compound & space group & system & method & remark & result & measured \\
\hline
Al12Sb3PAs8 & Cm & - & PBE & - & shortest P nearest-neighbour distance 2.406 Å; distance from phosphorus to the furthest atom in its first coordination sphere 2.449 Å & - \\
Sn2LaKO6 & No. 123 & - & HSEsol & - & calculated min. direct gap 3.596 eV & - \\
GaScO3 & No. 194 & +1.2% biaxial strain in the (11-20) plane & r²SCAN & - & strain perpendicular to the (11-20) plane -1.085 % & - \\
platinum dialuminide (PtAl2) & No. 139 & -3% biaxial strain in the (001) plane, other dimensions held & r²SCAN & - & electronic density of states near the Fermi level (within about 0.2 eV) 0.213 states/eV per atom; average Fermi velocity 9.606 10⁵ m/s; energy difference ΔE with respect to the unstrained lattice 32.41 meV per atom; ⟨σ∥⟩ (tension positive) -12.49 GPa & - \\
Sr2TiSnO6 & P4/mmm & - & rigid-ion Morse (force field) & without LO-TO splitting & ω_max(Γ) 790 cm-1 & - \\
HfTi3O8 & C2/m & -0.8% uniaxial strain along [001] & RPBE & - & calculated bandgap 1.9 eV & - \\
TiZrSrBaO6 & No. 216 & +2% biaxial strain in the (001) plane, other dimensions held & rigid-ion Morse (force field) & - & energy difference ΔE with respect to the unstrained lattice 12.21 meV per atom; ⟨σ∥⟩ (tension positive) 6.853 GPa & - \\
bcc iron & - & - & CHGNet 0.3.0 (machine-learned potential) & - & Hill-averaged shear modulus GH 25.62 GPa; polycrystalline Young's modulus (Hill) 71.30 GPa; second-order elastic constant C11 111.3 GPa; second-order elastic constant C12 108.3 GPa; second-order elastic constant C44 78.40 GPa; Poisson's ratio (Voigt–Reuss–Hill average) 0.391 & shear modulus 81.6 GPa (bcc), Young's modulus 210 GPa (α, 293 K), C11 234 GPa (bcc, single crystal, 298 K), C12 146.5 GPa (bcc, extrapolated to 0 K), C44 117 GPa (298 K, ambient conditions), Poisson's ratio 0.28 (α, bcc) \\
BiSb5Se9 & - & ultrathin sheet, +0.8% uniaxial strain in its plane, at right angles to a shortest lattice vector & LAK & - & calculated bandgap 1.0 eV & - \\
Sc2HgNaTe4 & No. 123 & - & PBE & - & D_calc 6.141 g/cm^3; mean nearest-neighbour distance 3.013 Å; lattice parameter along the a axis 6.026 Å; unit cell dimension c 6.135 Å; avg. NN distance at the Hg site (6 neighbors) 3.031 Å & - \\
Al2WMo & C2/m & -2% biaxial strain in the (001) plane & rev-vdW-DF2 & - & electronic density of states near the Fermi level (within about 0.2 eV) 0.537 states/eV per atom; average Fermi velocity 6.666 10⁵ m/s & - \\
Ge2Sc2Se2Te3 & No. 8 & - & PBEsol & - & avg. NN distance at the Sc site (6 neighbors) 2.839 Å & - \\
Al2Mn & Fm-3m & - & PET-OMat-S (machine-learned potential) & - & Hill-averaged shear modulus GH 42.10 GPa; polycrystalline Young's modulus (Hill) 108.8 GPa; second-order elastic constant C11 126.0 GPa; second-order elastic constant C12 68.14 GPa; second-order elastic constant C44 54.18 GPa; Poisson's ratio (Voigt–Reuss–Hill average) 0.292 & - \\
WTa3Se8 & No. 65 & - & rSCAN & - & electronic density of states near the Fermi level (within about 0.4 eV) 0.560 states/eV per atom & - \\
Pd4SiGe & P-6m2 & - & MACE-MPA-0 (machine-learned potential) & - & lowest q = 0 optical phonon frequency ν_opt (minus sign if imaginary) -96.61 cm-1 & - \\
Al3AsSb2 & P3m1 & +3% shear strain between [0001] and [1-100] & r²SCAN+rVV10 & - & energy difference ΔE with respect to the unstrained lattice 2.401 meV per atom; stress in shear 0.954 GPa & - \\
GaAlAsSb & R3m & +1.6% biaxial strain in the (0001) plane & PBE & - & volume per atom 28 Å³ per atom & - \\
GaAu3Mg3Sb & No. 160 & - & MACE-MPA-0 (machine-learned potential) & without LO-TO splitting & ω_max(Γ) 280 cm-1 & - \\
Li2Ag3 & I4/mmm & +0.8% biaxial strain in the (001) plane & PBEsol & - & volume per atom 16 Å³ per atom & - \\
Mo4S5Te3 & No. 6 & - & GW (G₀W₀@PBE) & - & calculated min. direct gap 1.389 eV & - \\
Sn3Ge3Si4 & Imm2 & -0.75% uniaxial strain along [010] & LDA & doubtful & electronic density of states near the Fermi level (within about 0.2 eV) 0.058 states/eV per atom & - \\
Ge3Si7 & No. 8 & - & PBE & - & directionally averaged hole effective mass (harmonic mean) 0.172 m0 & - \\
LaRbS2 & No. 166 & +2.4% biaxial strain in the (10-10) plane & PBEsol & - & energy difference ΔE with respect to the unstrained lattice 7.729 meV per atom; ⟨σ∥⟩ (tension positive) 1.679 GPa & - \\
Pd2BaP2 & No. 123 & - & PET-OMat-S (machine-learned potential) & without LO-TO splitting & ω_max(Γ) 292 cm-1 & - \\